Simulation summary

| Crystal | Symmetry | System | Theory | Result |
|---|---|---|---|---|
| CN₄V₂W₃ | P3m1, No. 156 | neutral vacant tungsten site (site 3 of 3), supercell of 40 atoms | DFT (PBEsol) | electronic DOS in a window of about ±0.4 eV centered on the Fermi energy 0.221 states/eV per atom |
| AgBaLaS₃ | C2/m, No. 12 | neutral lanthanum-on-silver antisite defect, 36-atom cell, μi = μi(pure element) | SevenNet-l3i5 (machine-learned potential) | ΔEf -3.12 eV |